First-principles data

At the HSE06 level, a (010) slab of Sr3MoO6 in P21/c (terminated by O over O and SrO, from the bulk band edges) shows a CBM depth below vacuum of 3.0 eV.
At the r2SCAN+rVV10 level, a (010) slab of Ba3Zn2As4 in C2/m (terminated by Ba3Zn2As4 over Ba3Zn2As4) shows a specific surface energy of 0.8 J/m^2.
According to r2SCAN, a (0001) slab of In6TeO12 in R-3 (terminated by 3 O over 3 O and 3 In) has an ESS − EV (filled surface states) of 0.23 eV and a direction-averaged surface stress (tensile positive) of 3.5 N/m.
At the r2SCAN with HSE06 band edges level, O(i) in MgCdO2 in R-3m (at the defect's most favorable μ limit) (remark: further charges may be stable) shows an E_f(q = +2, EF = E_VBM) of 3.28 eV, an E_f(q = 0, EF = E_VBM) of 2.95 eV, an E_f(q = -1, EF = E_VBM) of 6.52 eV and an E_f(q = -2, EF = E_VBM) of 9.66 eV.